Computed values

- activated complex in the gas-phase protolytic reaction between GeH$_{4}$ and HCOOH that yields GeH$_{3}$OCHO and H$_{2}$, via the spin-singlet route: ωB97X-D3(BJ) imaginary frequency ν‡ (absolute value) 976 cm⁻¹, Ge–H bond length (additional bond between the reactants) 2.28 Å, Ge-H Mayer bond order (extra bond between the reactants) 0.14, Hirshfeld partial charge summed over the first reactant's atoms 0.12 e
- transition state of the gas-phase oxidative addition Ru(PhEt) + NH3 → RuH(PhEt)(NH2), singlet path; PhEt: ethylbenzene: ωB97X-D3(BJ) imaginary frequency ν‡ (absolute value) 1200 cm⁻¹, Hirshfeld partial charge summed over the first reactant's atoms 0.08 e
- transition state of the gas-phase reaction Ru(chd)(CO)2 + HOSiH2OSiH2OH → RuH(OSiH2OSiH2OH)(chd)(CO)2, singlet path; second reactant: a molecular model of a pair of neighbouring silanols; surface modeled: silica; chd: 1,3-cyclohexadiene: ωB97X-D3(BJ) imaginary frequency ν‡ (absolute value) 1219 cm⁻¹, Hirshfeld partial charge summed over the first reactant's atoms 0.29 e
- Ga(CH$_{3}$)$_{3}$ + SiH$_{2}$Cl$_{2}$ → GaH(CH$_{3}$)$_{2}$ + SiHCl$_{2}$CH$_{3}$ ligand-exchange transition state in the gas phase, via the spin-singlet route: ωB97X-D3(BJ) imaginary frequency ν‡ (absolute value) 178 cm⁻¹, Ga–Si bond length (additional bond between the reactants) 2.61 Å, Ga-Si Mayer bond order (extra bond between the reactants) 0.28, Hirshfeld partial charge summed over the first reactant's atoms 0.14 e
- the transition state of the gas-phase protolysis RuCp2 + CH3OH → Ru(CH3O)Cp + CpH, singlet path: ωB97X-D3(BJ) imaginary frequency ν‡ (absolute value) 1043 cm⁻¹, Hirshfeld partial charge summed over the first reactant's atoms 0.15 e
- transition state of the gas-phase abstraction Ru(dmbd)(CO)3 + OH → Ru(CH3C(CH2)C(CH2)CH2)(CO)3 + H2O, doublet path; dmbd: 2,3-dimethylbutadiene: ωB97X-D3(BJ) imaginary frequency ν‡ (absolute value) 690 cm⁻¹, Hirshfeld partial charge summed over the first reactant's atoms 0.08 e, summed atomic spin populations Σρ_spin of the reactant 1 fragment 0.34
- the transition state of the gas-phase abstraction SiHCl3 + H → SiHCl2 + HCl, doublet path: ωB97X-D3(BJ) imaginary frequency ν‡ (absolute value) 171 cm⁻¹, Si–H bond length (additional bond between the reactants) 1.61 Å, Si-H Mayer bond order (extra bond between the reactants) 0.57, Hirshfeld partial charge summed over the first reactant's atoms -0.04 e, summed atomic spin populations Σρ_spin of the reactant 1 fragment 0.72
- gas-phase Ir(CH$_{2}$CHCH$_{2}$)(CO)$_{3}$ + Si$_{2}$H$_{6}$ → Ir(CH$_{2}$CHCH$_{2}$)(SiH$_{3}$)$_{2}$(CO)$_{3}$ oxidative addition transition state, via the spin-singlet route: ωB97X-D3(BJ) imaginary frequency ν‡ (absolute value) 191 cm⁻¹, Hirshfeld partial charge summed over the first reactant's atoms 0.08 e
- the transition state of the gas-phase reaction MoH2Cp2 + SiH3OH → MoH(OSiH3)Cp2 + H2, singlet path; second reactant: a molecular model of a lone silanol, in its smallest model; surface modeled: silica: ωB97X-D3(BJ) imaginary frequency ν‡ (absolute value) 675 cm⁻¹, Mo–H bond length (additional bond between the reactants) 2.33 Å, Mo-H Mayer bond order (extra bond between the reactants) 0.19, Hirshfeld partial charge summed over the first reactant's atoms 0.58 e
- transition state of the gas-phase ligand exchange Ru(Me-amd)2(CO)2 + Al(CH3)3 → Ru(Me-amd)(CH3)(CO)2 + Al(Me-amd)(CH3)2, singlet path, step 2 of 2; Me-amd: N,N'-dimethylacetamidinate: ωB97X-D3(BJ) imaginary frequency ν‡ (absolute value) 102 cm⁻¹, Hirshfeld partial charge summed over the first reactant's atoms 0.10 e
- transition state of the gas-phase ligand exchange SiH2Cl2 + SiH2Cl2 → SiHCl3 + SiH3Cl, via the spin-singlet route: ωB97X-D3(BJ) imaginary frequency ν‡ (absolute value) 153 cm⁻¹, bond length d_Si–Si of the additional intermolecular bond between the reactants 2.87 Å, Mayer bond order (MBO) of the additional Si···Si interaction between the reactants 0.20, Hirshfeld partial charge summed over the first reactant's atoms 0.05 e
- the transition state of the gas-phase oxidative addition Ru(Me-amd)2(CO) + NH3 → RuH(Me-amd)2(NH2)(CO), singlet path; Me-amd: N,N'-dimethylacetamidinate: ωB97X-D3(BJ) imaginary frequency ν‡ (absolute value) 529 cm⁻¹, Hirshfeld partial charge summed over the first reactant's atoms 0.14 e
- transition state of the gas-phase abstraction Ir(MeCp)(chd) + NH2 → Ir(cyclo[CH2CHCHCHCHCH])(MeCp) + NH3, doublet path; chd: 1,3-cyclohexadiene: ωB97X-D3(BJ) imaginary frequency ν‡ (absolute value) 1594 cm⁻¹, Hirshfeld partial charge summed over the first reactant's atoms 0.09 e, summed atomic spin populations Σρ_spin of the reactant 1 fragment 0.44
- transition state of the gas-phase ligand exchange Ru(dmpd)2 + AlH3 → RuH(dmpd) + AlH2(dmpd), singlet path, step 1 of 2; dmpd: 2,4-dimethylpentadienyl: ωB97X-D3(BJ) imaginary frequency ν‡ (absolute value) 212 cm⁻¹, Ru–Al bond length (additional bond between the reactants) 3.24 Å, Ru-Al Mayer bond order (extra bond between the reactants) 0.14, Hirshfeld partial charge summed over the first reactant's atoms 0.39 e
- the transition state of the gas-phase ligand exchange MoO2Cl2 + AlH(CH3)2 → MoH(O)2Cl + Al(CH3)2Cl, singlet path: ωB97X-D3(BJ) imaginary frequency ν‡ (absolute value) 65 cm⁻¹, O–Al bond length (additional bond between the reactants) 1.78 Å, O-Al Mayer bond order (extra bond between the reactants) 0.80, Hirshfeld partial charge summed over the first reactant's atoms -0.29 e
- the transition state of the gas-phase oxidative addition RhCl(CO)2 + H2 → RhH2Cl(CO)2, singlet path, step 2 of 2: ωB97X-D3(BJ) imaginary frequency ν‡ (absolute value) 301 cm⁻¹, Hirshfeld partial charge summed over the first reactant's atoms 0.05 e
- transition state of the gas-phase silylation ScCp2Cl + SiH4 → Sc(SiH3)Cp2 + HCl, via the spin-singlet route: ωB97X-D3(BJ) imaginary frequency ν‡ (absolute value) 369 cm⁻¹, Hirshfeld partial charge summed over the first reactant's atoms 0.16 e
- transition state of the gas-phase protolysis Pt(MeCp)(CH3)3 + CH3OH → Pt(CH3O)(MeCp)(CH3)2 + CH4, via the spin-singlet route: ωB97X-D3(BJ) imaginary frequency ν‡ (absolute value) 1321 cm⁻¹, Hirshfeld partial charge summed over the first reactant's atoms 0.18 e
- transition state of the gas-phase oxidative addition Ir(acac) + CH3OH → IrH(CH3O)(acac), singlet path; acac: acetylacetonate: ωB97X-D3(BJ) imaginary frequency ν‡ (absolute value) 1195 cm⁻¹, Hirshfeld partial charge summed over the first reactant's atoms 0.10 e
- transition state of the gas-phase protolysis Si(CH3)3(N(CH3)2) + CH3OH → Si(CH3)3(OCH3) + HN(CH3)2, via the spin-singlet route: ωB97X-D3(BJ) imaginary frequency ν‡ (absolute value) 580 cm⁻¹, Hirshfeld partial charge summed over the first reactant's atoms 0.19 e
- transition state (TS) of the reaction Si(CH$_{3}$)$_{3}$(OCH$_{3}$)(g) + Si(OH)(OSiH$_{3}$)$_{3}$(g) → Si(CH$_{3}$)$_{3}$(OSi(OSiH$_{3}$)$_{3}$)(g) + CH$_{3}$OH(g), singlet path; second reactant: a molecular model of a lone silanol; surface modeled: silica: ωB97X-D3(BJ) imaginary frequency ν‡ (absolute value) 224 cm⁻¹, Hirshfeld partial charge summed over the first reactant's atoms 0.21 e
- transition state of the gas-phase reaction Ru(cyclo[CHCHCHCHN])(EtCp) + C6H5OH → Ru(OC6H5)(EtCp) + cyclo[CHCHCHCHNH], singlet path; second reactant: a molecular model of a phenolic hydroxyl; surface modeled: an oxidised carbon mask, or a resist: ωB97X-D3(BJ) imaginary frequency ν‡ (absolute value) 1087 cm⁻¹, Hirshfeld partial charge summed over the first reactant's atoms 0.15 e
- the transition state of the gas-phase oxidative addition Rh(acac)(cod) + NH3 → RhH(acac)(NH2)(cod), singlet path; acac: acetylacetonate, cod: 1,5-cyclooctadiene: ωB97X-D3(BJ) imaginary frequency ν‡ (absolute value) 1034 cm⁻¹, Hirshfeld partial charge summed over the first reactant's atoms 0.14 e
- transition state of the gas-phase silylation Mo(CH2CHCH2)Cp(CO)2 + SiH4 → Mo(SiH3)Cp(CO)2 + CH3CHCH2, via the spin-singlet route: ωB97X-D3(BJ) imaginary frequency ν‡ (absolute value) 726 cm⁻¹, Mo–H bond length (additional bond between the reactants) 1.70 Å, Mo-H Mayer bond order (extra bond between the reactants) 0.40, C–Si bond length (additional bond between the reactants) 2.62 Å, C-Si Mayer bond order (extra bond between the reactants) 0.15, Hirshfeld partial charge summed over the first reactant's atoms 0.09 e
- the transition state of the gas-phase reaction HN(CH3)2 + Si(OH)3(Si(OH)3) → SiH(OH)3 + Si(OH)3(N(CH3)2), singlet path, step 2 of 2; second reactant: a molecular model of an oxygen vacancy, which is an Si-Si bond; surface modeled: silica: ωB97X-D3(BJ) imaginary frequency ν‡ (absolute value) 441 cm⁻¹, Hirshfeld partial charge summed over the first reactant's atoms 0.22 e
- the transition state of the gas-phase silylation Nb((CH3)3CN)(N(CH3)2)3 + Si2H6 → Nb((CH3)3CN)(N(CH3)2)2(SiH3) + SiH3N(CH3)2, singlet path: ωB97X-D3(BJ) imaginary frequency ν‡ (absolute value) 224 cm⁻¹, Nb–Si bond length (additional bond between the reactants) 2.85 Å, Nb-Si Mayer bond order (extra bond between the reactants) 0.28, Nb–H bond length (additional bond between the reactants) 2.50 Å, Nb-H Mayer bond order (extra bond between the reactants) 0.15, Hirshfeld partial charge summed over the first reactant's atoms 0.20 e
- activated complex in the gas-phase protolytic reaction between SiH$_{2}$Cl$_{2}$ and N$_{2}$H$_{4}$ that yields SiHCl$_{2}$NHNH$_{2}$ and H$_{2}$, via the spin-singlet route: ωB97X-D3(BJ) imaginary frequency ν‡ (absolute value) 1492 cm⁻¹, Si–H bond length (additional bond between the reactants) 1.89 Å, Si-H Mayer bond order (extra bond between the reactants) 0.18, Hirshfeld partial charge summed over the first reactant's atoms -0.17 e
- SiH$_{2}$I$_{2}$ + BH$_{3}$ → SiH$_{3}$I + BH$_{2}$I ligand-exchange transition state in the gas phase, via the spin-singlet route: ωB97X-D3(BJ) imaginary frequency ν‡ (absolute value) 185 cm⁻¹, Si–B bond length (additional bond between the reactants) 2.30 Å, Si-B Mayer bond order (extra bond between the reactants) 0.32, Hirshfeld partial charge summed over the first reactant's atoms 0.14 e
- the transition state of the gas-phase reaction MoO2Br2 + SiH(NH2)3 → MoH(O)2Br + SiBr(NH2)3, singlet path; second reactant: a molecular model of a hydride on nitride; surface modeled: silicon nitride: ωB97X-V (remark: another of the model's groups binds in the highest saddle, which may lie too low) imaginary frequency ν‡ (absolute value) 111 cm⁻¹, Mo–Si bond length (additional bond between the reactants) 2.89 Å, Mo-Si Mayer bond order (extra bond between the reactants) 0.28, Mo–N bond length (additional bond between the reactants) 2.40 Å, Mo-N Mayer bond order (extra bond between the reactants) 0.30, Hirshfeld partial charge summed over the first reactant's atoms -0.22 e
- transition state of the gas-phase ligand exchange WH2Cp2 + AlH3 → WH3Cp + AlH2Cp, 2-step triplet route, step 1: ωB97X-D3(BJ) imaginary frequency ν‡ (absolute value) 115 cm⁻¹, W–Al bond length (additional bond between the reactants) 2.65 Å, W-Al Mayer bond order (extra bond between the reactants) 0.51, H–Al bond length (additional bond between the reactants) 1.80 Å, H-Al Mayer bond order (extra bond between the reactants) 0.38, Hirshfeld partial charge summed over the first reactant's atoms 0.10 e
- activated complex in the gas-phase protolytic reaction between MoO$_{2}$F$_{2}$ and HI that yields MoO$_{2}$FI and HF, via the spin-singlet route: ωB97X-D3(BJ) imaginary frequency ν‡ (absolute value) 800 cm⁻¹, Hirshfeld partial charge summed over the first reactant's atoms -0.14 e
- transition state of the gas-phase ligand exchange Al(CH3CH(CH3)O)(CH3)2 + SiH2Cl2 → Al(CH3CH(CH3)O)(CH3)Cl + SiH2ClCH3, via the spin-singlet route: ωB97X-D3(BJ) imaginary frequency ν‡ (absolute value) 162 cm⁻¹, Al–Si bond length (additional bond between the reactants) 2.83 Å, Al-Si Mayer bond order (extra bond between the reactants) 0.15, Hirshfeld partial charge summed over the first reactant's atoms 0.09 e